formula, symmetry, system, functional, remark, electron work function [eV]
MoTi₃N₂, Imm2, "(010) facet, 6.2-Å-thick slab", optB88-vdW, -, 3.59
ordered Zr₀.₅Ti₀.₅, P-3m1, "(10-10) facet, 10.5-Å-thick slab", DFT-PBE, -, 3.86
L21 FeRu₂Si, -, "(110) facet, 6.3-Å-thick slab", DFT-PBE, -, 4.74
SnHfSe₂Te₂, Pm, "2D slab, 2 layers thick", DFT (LDA), doubtful, 5.63
TaHfB₂, P4/mmm, "(110) facet, 9.3-Å-thick slab", DFT (r2SCAN), -, 5.02
Ga₂Ta₃, P4/mbm, "(100) facet, 10.3-Å-thick slab", DFT-PBE, -, 4.38
NbScSi₂, Pmn2₁, "(110) facet, 9.8-Å-thick slab", AM05, -, 4.06
monteponite (CdO), -, "(001) facet, 4.8-Å-thick slab", optB86b-vdW, doubtful, 5.23